Within PBE0, the aluminum–vacancy complex (Al$_\text{Hf}$–v$_\text{O}$) in ferroelectric orthorhombic hafnium oxide is found to have a binding energy of the complex (Al$_\text{Hf}^{0}$ + v$_\text{O}^{+2}$ ⇌ (Al$_\text{Hf}$-v$_\text{O}$)$^{+2}$, energy released on pairing) of 0.88 eV, a binding energy of the complex (Al$_\text{Hf}^{-1}$ + v$_\text{O}^{+2}$ ⇌ (Al$_\text{Hf}$-v$_\text{O}$)$^{+1}$, energy released on pairing) of 1.24 eV, a binding energy of the complex (Al$_\text{Hf}^{-1}$ + v$_\text{O}^{+1}$ ⇌ (Al$_\text{Hf}$-v$_\text{O}$)$^{0}$, energy released on pairing) of 0.85 eV and a binding energy of the complex (Al$_\text{Hf}^{-1}$ + v$_\text{O}^{0}$ ⇌ (Al$_\text{Hf}$-v$_\text{O}$)$^{-1}$, energy released on pairing) of 0.31 eV.